CaHgI2 (R-3m), +4.5% biaxial strain in the (11-20) plane by r2SCAN meta-GGA => lowest optical phonon at the zone centre (negative if imaginary) 10.38 cm⁻¹, mean electronic relative permittivity 3.315, long-wavelength refractive index (mean over directions) 1.821
strontium calcium telluride (SrCa2Te3) (P-3m1, #164) by DFT-LDA => lowest optical phonon at the zone centre (negative if imaginary) 72.51 cm⁻¹